Simulation summary

* Zn$_{8}$S$_{7}$Se [P3m1, No. 156]: PBE lattice constant a 3.877 Å, lattice parameter c 25.36 Å
* InGaSSe, Br-on-S substitution in a sheet, 1 in 9: PBEsol lattice constant a 3.822 Å, vertical height h between the lowest and highest atoms 5.037 Å, ⟨d⟩ from the doped site to its 3 NNs 2.694 Å, relative change in area per atom 2.423 %